## Ag2HCl [R-3m]
SevenNet-l3i5 (machine-learned potential) results
lowest q = 0 optical phonon frequency ν_opt (minus sign if imaginary): -669.1 1/cm

## 2H-Si
PBEsol results
lowest q = 0 optical phonon frequency ν_opt (minus sign if imaginary): 94.59 1/cm

## CaF2 [Fm-3m], +2% biaxial strain in the (001) plane
PBEsol results
lowest q = 0 optical phonon frequency ν_opt (minus sign if imaginary): 233.3 1/cm

## Ba₂HgZnO₄ [P4/mmm], +1% isotropic strain within the (001) plane
MACE-MPA-0 (machine-learned potential) results
lowest q = 0 optical phonon frequency ν_opt (minus sign if imaginary): 42.10 1/cm

## KScF₄ [I-4m2]
LDA results
remark: doubtful
lowest q = 0 optical phonon frequency ν_opt (minus sign if imaginary): -162.8 1/cm

## YNbO₂Se₂ [P-4m2]
SevenNet-l3i5 (machine-learned potential) results
remark: doubtful: it relaxed to a cell whose proportions differ from the given one's by over 8%
lowest q = 0 optical phonon frequency ν_opt (minus sign if imaginary): -70.91 1/cm

## NiCuAl₂ [P4/mmm]
PET-OMat-S (machine-learned potential) results
lowest q = 0 optical phonon frequency ν_opt (minus sign if imaginary): 145.2 1/cm

## GeSi3O8 [Cmmm], -3% biaxial strain in the (010) plane
PBE results
lowest q = 0 optical phonon frequency ν_opt (minus sign if imaginary): 173.8 1/cm